{"formula": "amorphous InGaZnO4 with a low mass density of 5.24 g cm⁻³", "case": "Ga atom (bonded to 5 O; to 4 O without the defect; 2.54 Å from the defect) at interstitial H (charge -1; as a hydroxyl; nearest metals Ga at 2.5 Å, In at 2.6 Å, In at 2.9 Å, Ga at 2.9 Å and In at 3.0 Å)", "xc": "r2SCAN meta-GGA", "remark": "such values missed their lab check; a learned potential made the glass; metals trap two of the electrons, and in HSE06 such forms are almost never as stable as charge +1; includes a lasting rearrangement of the glass; the sign means little, as η is near 1", "C_Q(⁷¹Ga) [MHz]": 19.9, "ηQ": 0.95}